Calculated properties

r2SCAN predicts that ZnS (F-43m) (in shear on (111) along [11-2], other stresses relaxed) has a volume change (at 21% shear strain) of -1.4 %, a volume change (at 24.5% shear strain) of -1.8 %, a volume change (at 28% shear strain) of -2.4 %, a volume change (at 31.5% shear strain) of -3.1 %, a volume change (at 35% shear strain) of -3.8 % and a volume change (at 38.5% shear strain) of -4.5 %. r2SCAN gives an ordered alloy with Ge substituting for 1 of 16 Ru atoms in elemental ruthenium (P6<sub>3</sub>/mmc) (cell formula Ru<sub>15</sub>Ge, SG P-6m2, charge 0, tensile axis [0001], other σ<sub>ij</sub> = 0) (remark: run without spin, though a magnetic state lies lower at the highest stress) a volume change (at 11.2% tensile strain) of 6.3 %, a volume change (at 12.5% tensile strain) of 7.1 % and a volume change (at 15% tensile strain) of 8.4 %. r2SCAN predicts that nickel disilicide (Fm-3m) (fluorite structure, (001)[100] shear, other stress components relaxed) has a volume change (at 19.2% shear strain) of 1.4 %, a volume change (at 20.1% shear strain) of 1.5 %, a volume change (at 21% shear strain) of 1.6 %, a volume change (at 24.5% shear strain) of 2.0 %, a volume change (at 28% shear strain) of 2.3 % and a volume change (at 31.5% shear strain) of 2.5 %. r2SCAN predicts that platinum dialuminide (Fm-3m) (fluorite structure, (111)[11-2] shear, other stress components relaxed) (remark: past the first instability in r2SCAN) has a volume change (at 35% shear strain) of -3.1 %. r2SCAN gives BeTe (F-43m) (in tension along [100], other stresses relaxed) (remark: past the first instability in r2SCAN) a volume change (at 45% tensile strain) of 36.0 %, a volume change (at 47.5% tensile strain) of 38.2 %, a volume change (at 50% tensile strain) of 40.6 % and a volume change (at 52.5% tensile strain) of 41.4 %. PBEsol gives elemental iron (Im-3m) (fully relaxed (112)[11-1] shear deformation) a volume change (at 1.4% shear strain) of 0.0 %, a volume change (at 3.5% shear strain) of 0.0 %, a volume change (at 7% shear strain) of 0.3 %, a volume change (at 10.5% shear strain) of 0.7 %, a volume change (at 14% shear strain) of 1.3 % and a volume change (at 17.5% shear strain) of 2.0 %. r2SCAN predicts that titanium disilicide (Cmcm) (C49, axes ordered a < c < b, [010] uniaxial tension, transverse and shear stresses relaxed) has a volume change (at 15% tensile strain) of 10.4 %, a volume change (at 17.5% tensile strain) of 12.1 %, a volume change (at 20% tensile strain) of 13.7 %, a volume change (at 22.5% tensile strain) of 15.3 %, a volume change (at 23.8% tensile strain) of 16.0 % and a volume change (at 25% tensile strain) of 16.7 %. r2SCAN gives titanium monoaluminide (P4/mmm) (L1₀, constrained uniaxial strain normal to (001), lateral strains zero) (remark: run without spin, though a magnetic state lies lower at the highest stress; past the first instability in r2SCAN) a volume change (at 6% tensile strain) of 6.0 %, a volume change (at 9% tensile strain) of 9.0 %, a volume change (at 12% tensile strain) of 12.0 %, a volume change (at 15% tensile strain) of 15.0 %, a volume change (at 18% tensile strain) of 18.0 % and a volume change (at 21% tensile strain) of 21.0 %. r2SCAN predicts that carborundum (P6<sub>3</sub>mc) (hexagonal wurtzite, shear plane (0001), shear direction [2-1-10], cell otherwise free to deform) has a volume change (at 21% shear strain) of -0.6 %, a volume change (at 24.5% shear strain) of -0.8 %, a volume change (at 28% shear strain) of -1.2 %, a volume change (at 31.5% shear strain) of -1.7 %, a volume change (at 35% shear strain) of -2.2 % and a volume change (at 38.5% shear strain) of -3.0 %. r2SCAN gives boron monoarsenide (F-43m) (under uniaxial tension along [211], all other stress components relaxed) a volume change (at 1% tensile strain) of 0.8 %, a volume change (at 2.5% tensile strain) of 1.9 %, a volume change (at 5% tensile strain) of 3.9 %, a volume change (at 7.5% tensile strain) of 6.0 %, a volume change (at 10% tensile strain) of 8.1 % and a volume change (at 12.5% tensile strain) of 10.2 %. r2SCAN gives elemental tantalum (Im-3m) (fully relaxed (123)[-1-11] shear deformation) a volume change (at 1.4% shear strain) of 0.0 %, a volume change (at 3.5% shear strain) of 0.0 %, a volume change (at 7% shear strain) of 0.2 %, a volume change (at 10.5% shear strain) of 0.3 % and a volume change (at 14% shear strain) of 0.6 %. r2SCAN gives an ordered alloy with S on 1 of 16 Mo sites in Mo (Im-3m) (neutral Mo15S cell of symmetry P4mm, in tension along [100], other stresses relaxed) (remark: the cell distorts with no load, and only one orientation of that was followed) a volume change (at 15% tensile strain) of 7.1 %, a volume change (at 17.5% tensile strain) of 8.0 % and a volume change (at 20% tensile strain) of 8.6 %. r2SCAN predicts that barium metastannate (Pm-3m) (cubic perovskite, uniaxial tension along [100], lateral stresses relaxed) (remark: past the first instability in r2SCAN) has a volume change (at 22.5% tensile strain) of 13.9 %, a volume change (at 25% tensile strain) of 15.7 %, a volume change (at 27.5% tensile strain) of 17.4 % and a volume change (at 30% tensile strain) of 19.3 %. r2SCAN predicts that gold (Fm-3m) (under uniaxial tension along [111], all other stress components relaxed) (remark: past the first instability in r2SCAN) has a volume change (at 5% tensile strain) of 1.3 %. r2SCAN predicts that scandium trialuminide (Pm-3m) (L1_2 structure, at 8 GPa hydrostatic pressure, uniaxial tension along [100], other stresses relaxed, stress and strain measured from the pressurized state) (remark: past the first instability in r2SCAN) has a volume change (at 47.5% tensile strain) of 31.6 %. r2SCAN gives vanadium disilicide (P6<sub>2</sub>22) (C40, tension ∥ [10-10], all other σ<sub>ij</sub> = 0) a volume change (at 15% tensile strain) of 10.3 %, a volume change (at 17.5% tensile strain) of 11.9 % and a volume change (at 20% tensile strain) of 13.4 %. r2SCAN predicts that vanadium(III) nitride (Fm-3m) (fully relaxed (110)[1-10] shear deformation) (remark: in r2SCAN the structure is unstable, or nearly so, even before it's strained; run without spin, though a magnetic state lies lower at the highest stress) has a volume change (at 21% shear strain) of 6.1 %, a volume change (at 24.5% shear strain) of 7.9 % and a volume change (at 28% shear strain) of 9.7 %. r2SCAN predicts that ScN (Fm-3m) (in shear on (001) along [110], other stresses relaxed) has a volume change (at 1.4% shear strain) of 0.0 %, a volume change (at 3.5% shear strain) of 0.0 %, a volume change (at 7% shear strain) of 0.0 %, a volume change (at 10.5% shear strain) of -0.1 %, a volume change (at 14% shear strain) of -0.1 % and a volume change (at 17.5% shear strain) of 0.0 %. r2SCAN predicts that beryllium monoxide (P6<sub>3</sub>mc) (WZ, [2-1-10] tension, other σ<sub>ij</sub> = 0) (remark: past the first instability in r2SCAN) has a volume change (at 22.5% tensile strain) of 10.7 %, a volume change (at 25% tensile strain) of 11.5 %, a volume change (at 27.5% tensile strain) of 12.2 %, a volume change (at 30% tensile strain) of 12.7 % and a volume change (at 32.5% tensile strain) of 13.1 %. r2SCAN predicts that ZrN (Fm-3m) (under a constant hydrostatic pressure of 8 GPa, in tension along [100], other stresses relaxed, stress and strain counted from the hydrostatic state) has a volume change (at 1% tensile strain) of 0.6 %, a volume change (at 2.5% tensile strain) of 1.7 %, a volume change (at 5% tensile strain) of 3.4 % and a volume change (at 7.5% tensile strain) of 5.2 %. r2SCAN gives SnO2 (P42/mnm) (rutile-type structure, in shear on (110) along [001], other stresses relaxed) a volume change (at 21% shear strain) of 1.4 %, a volume change (at 24.5% shear strain) of 1.9 %, a volume change (at 28% shear strain) of 2.6 % and a volume change (at 31.5% shear strain) of 3.3 %. r2SCAN gives strontium difluoride (Fm-3m) (C1 (fluorite) structure, fully relaxed tensile deformation in the [100] direction) (remark: past the first instability in r2SCAN) a volume change (at 32.5% tensile strain) of 22.2 %, a volume change (at 35% tensile strain) of 25.0 %, a volume change (at 37.5% tensile strain) of 28.2 %, a volume change (at 40% tensile strain) of 31.7 %, a volume change (at 42.5% tensile strain) of 35.1 % and a volume change (at 45% tensile strain) of 38.7 %. PBEsol gives CoFe (Pm-3m) (in shear on (110) along [001], other stresses relaxed) (remark: past the first instability in PBEsol) a volume change (at 21% shear strain) of 2.9 %, a volume change (at 24.5% shear strain) of 3.6 %, a volume change (at 28% shear strain) of 4.3 % and a volume change (at 31.5% shear strain) of 4.8 %. r2SCAN predicts that zirconium(IV) oxide (Pca2<sub>1</sub>) (polar orthorhombic, axes b < c < a, uniaxial tension along [010], other stresses relaxed) has a volume change (at 1% tensile strain) of 0.4 %, a volume change (at 2.5% tensile strain) of 1.1 %, a volume change (at 5% tensile strain) of 2.3 %, a volume change (at 7.5% tensile strain) of 3.4 %, a volume change (at 10% tensile strain) of 4.4 % and a volume change (at 12.5% tensile strain) of 5.1 %. r2SCAN gives HfC (Fm-3m) (in shear on (001) along [110], other stresses relaxed) a volume change (at 1.4% shear strain) of 0.0 %, a volume change (at 3.5% shear strain) of 0.0 %, a volume change (at 7% shear strain) of 0.0 %, a volume change (at 10.5% shear strain) of 0.0 %, a volume change (at 14% shear strain) of -0.1 % and a volume change (at 17.5% shear strain) of 0.0 %. PBEsol gives nickel (Fm-3m) (under uniaxial tension along [111], all other stress components relaxed) (remark: past the first instability in PBEsol) a volume change (at 15% tensile strain) of 10.0 %, a volume change (at 17.5% tensile strain) of 11.8 %, a volume change (at 20% tensile strain) of 13.7 %, a volume change (at 22.5% tensile strain) of 15.6 %, a volume change (at 25% tensile strain) of 17.6 % and a volume change (at 27.5% tensile strain) of 19.5 %. r2SCAN gives Ru2Al3 (I4/mmm) (Os2Al3-type structure, in tension along [110], other stresses relaxed) (remark: past the first instability in r2SCAN) a volume change (at 25% tensile strain) of 17.3 %, a volume change (at 27.5% tensile strain) of 19.4 % and a volume change (at 30% tensile strain) of 21.3 %. r2SCAN predicts that trisilicon tetranitride (P31c) (α-Si<sub>3</sub>N<sub>4</sub> structure type, [10-10] uniaxial tensile loading, transverse and shear stresses relaxed) has a volume change (at 15% tensile strain) of 9.0 %, a volume change (at 17.5% tensile strain) of 10.9 % and a volume change (at 18.8% tensile strain) of 11.9 %. r2SCAN gives ruthenium monosilicide (Pm-3m) (under uniaxial tension along [211], all other stress components relaxed) a volume change (at 1% tensile strain) of 0.3 %, a volume change (at 2.5% tensile strain) of 0.9 % and a volume change (at 5% tensile strain) of 1.9 %. r2SCAN gives wolfram (Pm-3n) (A15, tension ∥ [111], all other σ<sub>ij</sub> = 0) a volume change (at 1% tensile strain) of 0.3 %, a volume change (at 2.5% tensile strain) of 0.8 %, a volume change (at 5% tensile strain) of 1.6 %, a volume change (at 7.5% tensile strain) of 2.5 %, a volume change (at 10% tensile strain) of 3.3 % and a volume change (at 12.5% tensile strain) of 4.2 %. r2SCAN gives KTaO3 (Pm-3m) (cubic perovskite structure, in tension along [110], other stresses relaxed) (remark: run without spin, though a magnetic state lies lower at the highest stress; past the first instability in r2SCAN) a volume change (at 45% tensile strain) of 33.8 %. PBEsol predicts that cobalt metal (P6<sub>3</sub>/mmc) (under uniaxial tension along [2-1-13], all other stress components relaxed) has a volume change (at 1% tensile strain) of 0.4 %, a volume change (at 2.5% tensile strain) of 1.1 %, a volume change (at 5% tensile strain) of 2.3 % and a volume change (at 7.5% tensile strain) of 3.3 %.